DFT results

At the RPBE-D3//r²SCAN+rVV10 level, CO adsorbed at the bare (001) face of monoclinic ZrO2 (undissociated, 0.93 molecules/nm²) (remark: the surface is metastable, as it has a lower form; a bond of the surface opens) shows an adsorption energy (negative if bound) of -0.67 eV.
At the r²SCAN+rVV10//rev-vdW-DF2 level, Al(C2H5)3 adsorbed on Al-terminated γ-TiAl(110) precovered with 3.7 N(CH3)2 per nm² (simulation cell of 1.37 nm² in the surface plane) (remark: the same calculation in rev-vdW-DF2 missed its lab check on clean surfaces; it may split as it lands; the slab's lower magnetic state isn't used) shows an adsorption energy (negative if bound) of -0.68 eV.
At the optB88-vdW//rev-vdW-DF2 level, Cl/NiSi(111) (Ni/Si termination, I precoverage 5.2 nm⁻²) (simulation cell of 1.16 nm² in the surface plane) (remark: the same calculation in rev-vdW-DF2 missed its lab check on clean surfaces; the layer rearranges into a higher form than its reference, and a lower one may exist) shows an adsorption energy (negative if bound) of -3.01 eV and a change in adsorption energy from the clean surface (positive if weaker) of 0.81 eV.
At the RPBE//rev-vdW-DF2 level, Zn(C2H5)2 on I/Mo(110) at an I precoverage of 5.3 atoms/nm² (simulation cell of 1.12 nm² in the surface plane) (remark: the same calculation in rev-vdW-DF2 missed its lab check on clean surfaces) shows an adsorption energy (negative if bound) of 0.96 eV.
According to r²SCAN+rVV10, SiMe3(NMe2) adsorbed on bare amorphous Al2O3 (coverage 0.90 per nm², intact) (remark: not checked against measurements; one small patch, and a learned potential made the glass; at best metastable, as a reacted form is lower in r2SCAN+rVV10) has an adsorption energy (negative if bound) of -1.95 eV.
At the RPBE level, NH2 on clean Ni(100) (undissociated, 1.04 molecules/nm²) (remark: the same calculation in r2SCAN+rVV10 missed its lab check) shows an adsorption energy (negative if bound) of -2.75 eV.
At the rev-vdW-DF2 level, SiH3N(CH3)2 adsorbed on Si-terminated PtSi(011) (axes b < a < c) precovered with 6.3 Cl per nm² (1.58 nm² cell) (remark: this method missed its lab check on clean surfaces) shows an adsorption energy (negative if bound) of -0.35 eV.
At the rev-vdW-DF2//r²SCAN+rVV10 level, CH4 adsorbed on GaN(0001) with 3/4 ML F (three F per four top Ga atoms) (undissociated, 0.95 molecules/nm²) (remark: not checked against measurements; the slab has an unscreened polarization field; a bond of the surface opens) shows an adsorption energy (negative if bound) of -0.12 eV.
According to r²SCAN+rVV10//rev-vdW-DF2, SiI2* on tetragonal MoSi2(110) (Mo/Si termination) (remark: the same calculation in rev-vdW-DF2 missed its lab check; some starts fell apart, so it may be short-lived) has an adsorption energy (negative if bound) of -3.48 eV and a formation energy (against HI(g), SiH4(g) and H2(g)) of -3.29 eV.
At the optB88-vdW//rev-vdW-DF2 level, atomic I adsorbed on Si-terminated MnP-type RhSi(011) (axes b < a < c) precovered with 4.4 CH2CHCH2 per nm² (simulation cell of 1.58 nm² in the surface plane) (remark: the same calculation in rev-vdW-DF2 missed its lab check on clean surfaces) shows an adsorption energy (negative if bound) of -1.99 eV and a change in adsorption energy from the clean surface (positive if weaker) of 0.56 eV.
At the RPBE//rev-vdW-DF2 level, TaBr5 adsorbed on Al-terminated Al3Ta(110) precovered with 3.6 CH3CH(CH2)CH3 per nm² (1.4 nm² cell) (remark: the same calculation in rev-vdW-DF2 missed its lab check on clean surfaces) shows an adsorption energy (negative if bound) of 1.15 eV.
At the rev-vdW-DF2 level, HI on Cl/Ir(111) at an Cl precoverage of 7.8 atoms/nm² (simulation cell of 1.03 nm² in the surface plane) (remark: this method missed its lab check on clean surfaces; the layer rearranges into a higher form than its reference, and a lower one may exist; the search may have missed a lower arrangement of the layer) shows an adsorption energy (negative if bound) of -0.37 eV.
According to vdW-DF2, pyridine adsorbed on clean IrO2(110) (undissociated, 0.83 molecules/nm²) (remark: the same calculation in r2SCAN+rVV10 missed its lab check; the thin slab distorts) has an adsorption energy (negative if bound) of -2.32 eV.
According to r²SCAN+rVV10//rev-vdW-DF2, atomic I on Si-terminated tetragonal WSi2(112) with 4.8 CH3 per nm² preadsorbed (simulation cell of 1.24 nm² in the surface plane) (remark: the same calculation in rev-vdW-DF2 missed its lab check on clean surfaces; the surface itself rearranges) has an adsorption energy (negative if bound) of -1.77 eV and a change in adsorption energy from the clean surface (positive if weaker) of 1.07 eV.
According to ωB97M-V//r²SCAN+rVV10, NF3(ads) on freestanding ML-WS2 (undissociated, 0.72 molecules/nm²) (remark: not checked against measurements) has an adsorption energy (negative if bound) of -0.19 eV.
According to r²SCAN+rVV10, SiH3(NiPr2) adsorbed at the bare TiN(111) surface terminated by Ti atoms (undissociated, 1.08 molecules/nm²) (remark: this method missed its lab check; the slab's magnetism is unchecked; the slab's magnetism is probably much exaggerated; at best metastable, as a reacted form is lower in r2SCAN+rVV10) has an adsorption energy (negative if bound) of -3.08 eV.
At the r²SCAN+rVV10//rev-vdW-DF2 level, SiCl4 adsorbed on Ni-terminated δ-Ni2Si(100) (axes b < a < c) precovered with 3.8 SiCl per nm² (1.05 nm² cell) (remark: the same calculation in rev-vdW-DF2 missed its lab check on clean surfaces) shows an adsorption energy (negative if bound) of -1.06 eV and a change in adsorption energy from the clean surface (positive if weaker) of 0.09 eV.
According to r²SCAN+rVV10//rev-vdW-DF2, Si2H6 adsorbed on Ru/Si-terminated CsCl-type RuSi(110) precovered with 6.2 CO per nm² (simulation cell of 0.97 nm² in the surface plane) (remark: the same calculation in rev-vdW-DF2 missed its lab check on clean surfaces; an adsorbate has partly split; an adsorbed state may be short-lived; it may split as it lands) has an adsorption energy (negative if bound) of -0.95 eV and a change in adsorption energy from the clean surface (positive if weaker) of 2.19 eV.
According to rev-vdW-DF2, Hf(NMe2)4 adsorbed on Pt(111), with a quarter layer of O in fcc hollows (2×2) (coverage 0.94 per nm², intact) (remark: not checked against measurements; partly dissociated, with a bond stretched by over 18%; at best metastable, as a reacted form is lower in r2SCAN+rVV10; a bond of the surface opens) has an adsorption energy (negative if bound) of -2.68 eV.
According to r²SCAN+rVV10//rev-vdW-DF2, CHCOH adsorbed on the Rh(100) surface (remark: the same calculation in rev-vdW-DF2 missed its lab check) has an adsorption energy (negative if bound) of -4.36 eV and a formation energy (against CH4(g), H2O(g) and H2(g)) of 1.63 eV.
At the r²SCAN+rVV10 level, EtSH adsorbed on bare WC(0001), ending in W (undissociated, 1.14 molecules/nm²) (remark: this method missed its lab check; at best metastable, as a reacted form is lower in r2SCAN+rVV10) shows an adsorption energy (negative if bound) of -1.90 eV.
According to r²SCAN+rVV10, ZrCl4 adsorbed on fluorinated MgO(111), with 13.1 bridging F per nm² (coverage 1.09 per nm², intact) (remark: not checked against measurements) has an adsorption energy (negative if bound) of -0.38 eV.
According to HSE06-D3//r²SCAN+rVV10, aniline adsorbed on 4H-SiC(000-1), with one H on each top C atom (undissociated, 1.02 molecules/nm²) (remark: not checked against measurements) has an adsorption energy (negative if bound) of -0.64 eV.
At the HSE06-D3//r²SCAN+rVV10 level, MoCl5 adsorbed on bare rutile-phase SnO2(110) (undissociated, 0.78 molecules/nm²) (remark: not checked against measurements; the gap nearly closes, so it's sensitive to the cell and method; depends on the slab's thickness; at best metastable, as a reacted form is lower in r2SCAN+rVV10) shows an adsorption energy (negative if bound) of -2.37 eV.